the aqueous cleavage of the In-O bond of In(OH)2(H2O)-OGa(OH)2(H2O) (a cluster model of an oxide of In, Ga, Zn or Sn, such as IGZO or ITO) by F⁻, 3 further explicit waters, etchant at 1 mol/L, a path on which the metal first binds the new group by r2SCAN-D4/SMD//B3LYP-D4 (remark: this method missed its lab check; includes the metal's uptake of water; the metal may hold too few waters; forms with a further bridge, which can be much lower, were left out) => ΔGRC relative to isolated reactants (T = 25 °C) -37.5 kJ/mol, relative Gibbs energy of TS1 (In-F formation, 25 °C, separated reactants taken as zero) -12.3 kJ/mol, relative free energy of the pre-cleavage intermediate carrying a new non-aqua ligand on the metal (25 °C, sum of isolated reactants set to zero) -49.7 kJ/mol, G_rel(TS2) at 25 °C (In–O bond rupture, isolated reactants = 0) -21.6 kJ/mol, ΔGPC relative to isolated reactants (T = 25 °C) -29.7 kJ/mol
CF4 adsorbed on amorphous HfO2 with 6.7 OH per nm², coverage 0.84 per nm², intact by r2SCAN+rVV10 (remark: not checked against measurements; one small patch, and a learned potential made the glass) => adsorption energy, negative when adsorption is favourable -0.39 eV
amorphous In-Ga-Zn oxide (In:Ga:Zn = 1:3:2), Zn atom (neighbours O at 1.96, 1.98 and 2.06 Å; H at 1.67 Å; nearest metal In at 2.92 Å; 1.67 Å from the defect) at interstitial H (charge -1; as H on metal; nearest metals Zn at 1.7 Å, In at 1.8 Å, Ga at 2.8 Å, In at 3.2 Å and Zn at 3.2 Å) by HSE06 ΔSCF on r2SCAN geometries (remark: not checked against measurements; a learned potential made the glass; the structure isn't a minimum in HSE06; usually not the lowest form at this charge; without the cell's charged background, about 0.2 eV higher per unit of positive charge) => EB(Zn 2p) − ⟨EB(Zn 2p, defect-free film)⟩ 0.19 eV
Mo self-adatom on Mo(110) with 25 at.% Ag in the outermost layer by transition-state theory on RPBE with r2SCAN+rVV10's prefactor (remark: not checked against measurements; the added element's arrangement is assumed) => single-path hopping rate in the most favorable direction at 25 °C 9.1e-15 s⁻¹, single-path hopping rate in the most favorable direction at 100 °C 2.3e-09 s⁻¹, single-path hopping rate in the most favorable direction at 250 °C 0.0034 s⁻¹, single-path hopping rate in the most favorable direction at 400 °C 9.0 s⁻¹
a-SiO2 (4.1 OH/nm²), band of the rock of CH3 bonded to N (the 2nd highest in wavenumber of 4 such; 2 modes per cell) at the reacting site before the step O-H* + O-SiMe2(NMe2)* → (O)2SiMe2* + HNMe2 (earlier: SiMe2(NMe2)2 binds at O-H and loses NMe2 as HNMe2), 1.5 nm² cell by r2SCAN+rVV10 (remark: not checked against measurements; one small patch, and a learned potential made the glass) => per-cell infrared absorption intensity for light polarized normal to the surface 48 km/mol
atomic O on O-precovered Ru(10-15) (14.8 O/nm²), 1.35 nm² cell by rev-vdW-DF2 (remark: this method missed its lab check on clean surfaces; the layer rearranges into a higher form than its reference, and a lower one may exist; the search may have missed a lower arrangement of the layer) => E_f (vs. H2O(g), H2(g)) 1.82 eV, shift in adsorption energy vs. the clean surface (positive if weaker) 2.60 eV
single Ta atom on freestanding 1H-MoS2 monolayer with two adjacent S column vacancies (four S atoms missing) by HSE06+rVV10 on r2SCAN+rVV10 geometries (remark: not checked against measurements; leaving the opening costs more; a lower state that displaces an atom of the sheet isn't counted) => penetration barrier through the sheet from the most stable site 1.88 eV
TS2 for H2SO4-assisted Si–O hydrolysis of Si(OSiH3)2(OH)-OSiH3 (SiO2 cluster model) in water, 3 further explicit waters, etchant at 1 mol/L, its parts already together, associative path; at this point: H transfer by B3LYP-D4/C-PCM => Si-O bond distance (bond to the leaving group) 1.840 Å, unsigned wavenumber of the imaginary mode 528 cm-1
surface reaction MoNCl2(ads) + H(ads) → MoNCl(ads) + HCl(ads) on Mo/N-terminated β-Mo2N(001) by RPBE//rev-vdW-DF2 (remark: probably too high; no saddle, and the path may rise further) => ΔE_max of the proposed path vs. separately adsorbed reactants 2.32 eV
decomposition of the TiCl adsorbate to Ti and Cl adatoms on aluminum-terminated Al3Ti(110) by optB88-vdW//rev-vdW-DF2 (remark: the same calculation in rev-vdW-DF2 missed its lab check) => forward activation barrier from the adsorbed reactant 0.97 eV
amorphous Al2O3 surface with an OH density of 7.2 nm⁻², H2 adsorbed on a full inhibitor layer of butylphosphonic acid (bound by BuPO3H2 + OH* → PC4H10O3* + H2O; 5.4 per nm²), 1.11 nm² cell by HSE06-D3(BJ)//r2SCAN+rVV10 (remark: r2SCAN+rVV10 missed its lab check on layers' densities and losses; one patch of a glass that a learned potential made; the reference surface relaxed to a lower form; the slab has a lower form) => adsorption energy for molecular (undissociated) adsorption, negative if favorable -0.10 eV
corundum-type Ga2O3, iron substituting for gallium (Fe_Ga), neutral, 5 unpaired electrons, 1e20 defects/cm³ by r2SCAN + T-matrix and Boltzmann transport (remark: this method missed its lab check; leaves out scattering by the defect's spin or reorientation) => in-plane (⊥ c) lattice thermal conductivity at 300 K 16.0 W/m·K, κL ∥ c at 300 K 16.9 W/m·K
the reaction SiH2Cl2* → SiH2Cl* + Cl* on Si-terminated CoSi2(111) precovered with 16.1 Si per nm², 1.12 nm² cell by RPBE//rev-vdW-DF2 => reverse barrier referenced to the products adsorbed separately 1.65 eV, saddle-point energy with respect to the gaseous reactant 1.17 eV
coherently strained Pd on Re(0001), 3 monolayers by r2SCAN+rVV10 => WF 5.31 eV, nearest-neighbour distance between first-layer atoms and substrate Re atoms 2.71 Å, Bader atomic charge averaged over the first layer -0.15 e, abs(μ_spin) per atom (Hirshfeld, top layer) 0.29 μ_B, top-layer d-band centroid relative to the Fermi energy -1.83 eV
gas-phase reaction GeCl2(OH2) → GeCl2 + H2O by a collision-limit estimate on PBE0-D3(BJ) (remark: not checked against measurements) => upper-bound log10 k(p→∞) at 200 °C, with k in s⁻¹ 10.8, upper-bound log10 k(p→∞) at 300 °C, with k in s⁻¹ 11.8, upper-bound log10 k(p→∞) at 400 °C, with k in s⁻¹ 12.5
TMA precursor adsorbed on bare InP(110), coverage 0.68 per nm², intact by RPBE-D3//r2SCAN+rVV10 (remark: the same calculation in r2SCAN+rVV10 missed its lab check) => E_ads (vs. ½ Al2Me6) -0.71 eV
a 5-layer stack of BN in Ab Ba Ac Ba Ab stacking, sites lettered from the bottom, anions in capitals by r2SCAN+rVV10 (remark: not checked against measurements) => E_VBM − E_vac (top-side vacuum, k at 0.95 of Γ→K) -6.093 eV, VBM weight on layer 1 from the bottom 32 %, VBM weight on layer 2 from the bottom 18 %, VBM weight on layer 3 from the bottom 0.00 %, VBM weight on layer 4 from the bottom 18 %, VBM weight on layer 5 from the bottom 32 %
slab model of the orthorhombic Pca21 ZrO2 (001) surface (free-standing, 4 cation layers), polar axis c, with 1 × (F⁻ added on the positive face and O replaced by F on the negative face) per 27 Å² cell by r2SCAN+rVV10 (remark: not checked against measurements) => layer-resolved ECoN, cation layer 1 from the positive (P+) polar surface 5.4, layer-resolved ECoN, cation layer 2 from the positive (P+) polar surface 6.9, layer-resolved ECoN, cation layer 3 from the positive (P+) polar surface 6.6, layer-resolved ECoN, cation layer 4 from the positive (P+) polar surface 5.7
H-passivated Ge(111), one H per top Ge, reaction Ge-H* + MoO2Cl2 → Ge-MoO2Cl* + HCl (ligand exchange on a hydrogen-ended surface), 1.25 nm² cell by r2SCAN+rVV10 => TS distance between the H and Cl atoms that become bonded 1.45 Å, TS distance between the Mo and Ge atoms that become bonded 2.81 Å, d(Ge–H) at the TS (bond cleaved) 2.04 Å, d(Mo–Cl) at the TS (bond cleaved) 2.63 Å, minimum possible magnitude of the imaginary frequency at the saddle point 284 cm-1
amorphous In-Ga-Zn oxide (In:Ga:Zn = 4:1:1), O atom (bonded to 2 In and 1 Ga; to 3 In and 1 Ga without the defect; 2.10 Å from the defect) at an O vacancy (charge 0; the missing O was bonded to 2 In, 1 Ga and 1 Zn; nearest metals Ga at 1.3 Å, In at 2.0 Å, In at 2.4 Å, Zn at 2.5 Å and In at 3.5 Å) by r²SCAN (remark: not checked against measurements; a learned potential made the glass; with the core hole its sign may differ) => initial-state contribution to the O 1s binding energy shift from the average over O atoms in the defect-free film 0.52 eV, O 1s binding energy shift in the initial-state approximation, relative to the same atom without the defect 0.33 eV
gaseous SiCl2(OH), name: dichloro(hydroxo)silicon by ωB97M-V//ωB97X-D3(BJ) => Si 3p weight in the hole orbital created by vertical ionization 30 %, Si 3s weight in the hole orbital created by vertical ionization 28 %, Cl 3p weight in the hole orbital created by vertical ionization 26 %, O 2p weight in the hole orbital created by vertical ionization 10 %, portion of the vertically ionised orbital falling outside the shells occupied in the free atoms 6 %, root-mean-square (RMS) radius of the orbital from which the electron is removed in vertical ionization 1.8 Å
glassy In2O3, O atom (bonded to 4 In; 3.95 Å from the defect) at interstitial H (charge -1; as H on metal; nearest metals In at 1.9 Å, In at 2.0 Å, In at 2.8 Å, In at 2.8 Å and In at 3.3 Å) by HSE06 on r2SCAN geometries (remark: such values missed their lab check; a learned potential made the glass; usually not the lowest form at this charge) => ¹⁷O quadrupole coupling constant (C_Q) 5.81 MHz
bare TiN(100) slab, (2,4-dimethylpentadienyl)(ethylcyclopentadienyl)ruthenium adsorbed on a full inhibitor layer of bis(dimethylamino)dimethylsilane (bound by SiMe2(NMe2)2 → SiC4H12N* + C2H6N*; 1.1 per nm²), 1.78 nm² cell, gas at 10 Pa by transition-state theory on r2SCAN+rVV10 (remark: not checked against measurements; its electronic state is in doubt; with estimated vibrations) => common logarithm of the fraction of sites occupied by the intact molecule at equilibrium at 250 °C, disregarding reactions -8.7
yttrium-doped ZrO2 in the polar Pca2_1 phase, Y on 6.25% of cation sites with compensating V_O on 1.56% of O sites, (001) film at +2% biaxial strain, one quasi-random Zr30Y2O63 cell by r2SCAN+rVV10 => theoretical density 5.779 g/cc, effective polar phonon wavenumber 279 cm-1
gaseous SiHFClBr⁻, doublet, anion of: bromochlorofluorosilane by ωB97X-D3(BJ) => bond angle ∠(Br–Si–H) 95 deg, bond angle ∠(Cl–Si–F) 96 deg, bond angle ∠(Cl–Si–H) 96 deg, bond angle ∠(F–Si–H) 106 deg
amorphous In-Ga-Zn oxide (In:Ga:Zn = 5:1:6), In atom (neighbours O at 2.05, 2.11, 2.15, 2.18 and 2.40 Å; nearest metal In at 2.99 Å; 2.79 Å from the defect) at an O vacancy holding two H (charge +1; as two H on metals; the missing O was bonded to 2 In and 1 Ga; nearest metals Ga at 1.7 Å, In at 2.1 Å, Zn at 3.1 Å, In at 3.3 Å and Zn at 3.3 Å) by HSE06 on r2SCAN geometries (remark: a learned potential made the glass; the structure isn't a minimum in HSE06; this form is never the stable one in HSE06) => local s spin magnetization inside the PAW sphere -0.002 electrons, p-electron spin moment of the atom within its PAW sphere -0.003 electrons, local d spin magnetization in the PAW sphere 0.000 electrons
P–Cd pair (neutral atoms, isolated), lowest electronic state found, classical scattering by the repulsive part of the potential, by centre-of-mass energy by scalar-relativistic LDA (remark: not checked against measurements) => momentum-transfer cross section at 100 eV 3.77 Å², momentum-transfer cross section at 300 eV 2.34 Å², momentum-transfer cross section at 1000 eV 1.22 Å², momentum-transfer cross section at 3000 eV 0.589 Å²
reactant complex of the gas-phase reaction HfCpCl3 + Si(OH)(OSiH3)3 → Hf(OSi(OSiH3)3)CpCl2 + HCl, singlet; second reactant: a molecular model of a lone silanol; surface modeled: silica by ωB97X-D3(BJ) => separation of the hydrogen and chlorine atoms between which the reaction forms a bond 2.33 Å, MBO(H–Cl) for the bond formed during the reaction 0.07
C_i in the Mo(110)/a-SiO2/Mo(110) stack with 1.8 excess O per nm², in the electrode's outer plane at interface 1, 8.9×10¹³ per cm² by r²SCAN (remark: one site in one model; includes a wider rearrangement of the stack; not checked against measurements) => formation energy at the electrode's Fermi level (against graphite) -0.39 eV
the 180° domain wall on (10-10) in wurtzite CdS, the zigzag inversion boundary IDB*, at +3% biaxial strain across the polar axis by LDA on r2SCAN+rVV10 geometries (remark: not checked against measurements) => σDW 95.5 mJ/m², domain-wall migration barrier per unit area 141.7 mJ/m²
H-passivated Si(111) slab, one H per top Si atom, with 1.7 HCl per square nanometre adsorbed on it, removal of one surface atom as SiH2(g), 1.15 nm² cell by RPBE//r2SCAN+rVV10 (remark: not checked against measurements; a rebuilt layer, which a real surface needn't reach; an upper bound) => lowest-energy removal cost among the sites examined, any ligands taken off the surface 3.54 eV
gas-phase EI fragmentation MnO3 + e⁻ → [MnO2]⁺ + O + 2e⁻ by ωB97M-V//ωB97X-D3(BJ) (remark: not checked against measurements; unsure, as CCSD(T) disagrees; the double hybrid and the other functionals disagree; a ground state's spin is unsure) => thermodynamic threshold (T = 0 K) 13.77 eV